DFT results

[optB88-vdW//rev-vdW-DF2] Cl adatom on Si-terminated tetragonal WSi2(112) at an Cl precoverage of 8.0 nm⁻², surface cell area 1.24 nm² (remark: the same calculation in rev-vdW-DF2 missed its lab check on clean surfaces; the surface itself rearranges; the layer rearranges into a lower form than its reference; the layer has a lower arrangement that the search missed; may include a further rebuilding of the surface): adsorption energy, with more negative values meaning stronger binding = -2.96 eV
[HSE06 hybrid DFT] sinoite (disilicon dinitride oxide), pair made of B substituting for Si and P substituting for Si, lowest-energy structure taken separately for each charge (remark: its two charges lie on unlike sites or axes; not checked against measurements): transition level ε(+/0) measured from the VBM = 0.23 eV, dε(+1/0)/dP, referenced to the VBM = 59 meV/GPa, d[EC − ε(+1/0)]/dP = -1 meV/GPa
[transition-state theory on r2SCAN+rVV10] Si42C10O64 model of amorphous silicon oxycarbide containing 9 at.% carbon and no hydrogen, reaction Si-C + HCl → Si-Cl + H-C of one molecule with one Si-C bond, r(Si–C) = 1.97 Å, one bond selected for low ETS, attacked Si CN = 2 (O) + 2 (C), leaving C CN = 4 (Si), θ(Si–C–Si) = 84°/104°/129° to this bond (remark: not checked against measurements; the glass is a bond-switching model; no tunnelling or back reaction): pre-exponential factor including the ZPE term at 25 °C (log10 of the value in s⁻¹) = 13.1, log10 rate coefficient (s⁻¹, molecule already at the bond, 400 °C) = 1.5, log10 of the rate in s⁻¹, normalized per bond, at the equilibrium gas loading for 1 bar and 400 °C = -2.9, pre-exponential factor including the ZPE term at 400 °C (log10 of the value in s⁻¹) = 12.4, log10 rate coefficient (s⁻¹, molecule already at the bond, 900 °C) = 5.9, log10 of the rate in s⁻¹, normalized per bond, at the equilibrium gas loading for 1 bar and 900 °C = 0.8
[HSE06 ΔSCF on r2SCAN geometries] a-InZnO (In:Zn = 2:1), In atom (with a share of the trapped electrons; neighbours O at 2.15, 2.23, 2.25 and 2.37 Å; nearest metal In at 3.02 Å; 3.83 Å from the defect) at interstitial H (charge -1; as a hydroxyl; nearest metals In at 2.6 Å, In at 2.8 Å, In at 2.8 Å, In at 2.8 Å and In at 3.2 Å) (remark: not checked against measurements; a learned potential made the glass; it may ionize in a larger cell; metals trap two of the electrons, and in HSE06 such forms are almost never as stable as charge +1; includes a lasting rearrangement of the glass; without the cell's charged background, about 0.2 eV higher per unit of positive charge): In 3d binding energy relative to the average for indium in the defect-free film = -0.10 eV
[optB88-vdW//rev-vdW-DF2] the reaction AlH3(N(CH3)3)* → AlH2(N(CH3)3)* + H* on Al-terminated Ni2Al3(10-11) (remark: the same calculation in rev-vdW-DF2 missed its lab check): forward activation barrier from the adsorbed reactant = 0.49 eV, energy of the activated complex relative to the reactant in the gas phase = -1.54 eV
[PW6B95-D3(BJ)//ωB97X-D3(BJ)] bimolecular gas-phase insertion step SiF2 + SiH2I2 → SiH2ISiF2I: molar reaction enthalpy ΔrH at T = 298 K = -130.1 kJ mol⁻¹
[r2SCAN+rVV10] polar orthorhombic (Pca21) ZrO2 with Sc on 12.5% of the cation sites and compensating vacancies on 3.12% of the O sites, (001) film at +2% biaxial strain, one quasi-random Zr28Sc4O62 cell, uniform polarization reversal with the polar and spacer layers swapping roles (remark: this method missed its lab check; the polar phase is strongly distorted; real films switch at far lower fields): forward-switching intrinsic Ec, from the steepest gradient of the energy–polarization path = 3.5 MV/cm, intrinsic Ec from the steepest slope of the path (backward) = 2.1 MV/cm
[harmonic transition-state theory on RPBE//rev-vdW-DF2] reaction Al(CH3)3* → Al(CH3)2* + CH3* on Al/Ni-terminated NiAl(110) precovered with 1.2 dmap per nm², 1.64 nm² cell, dmap: 1-dimethylamino-2-propoxide (remark: the layer rearranges into a lower form than its reference; counts from the reactant's rearranged layer; the top may be too high, as its layer is in a higher form than the reactant's; the search may have missed a lower arrangement of the layer; may be too fast, as any rise to the separated fragments isn't counted): log₁₀ of the forward rate constant kf (s⁻¹) at 200 °C = 5.2, log₁₀ of the forward rate constant kf (s⁻¹) at 300 °C = 6.6, log₁₀ of the forward rate constant kf (s⁻¹) at 400 °C = 7.5